Simulation summary

compound; space group; method; E_f [eV/atom]
Fe3 Si1 Ta2; #194; DFT (r2SCAN); -0.37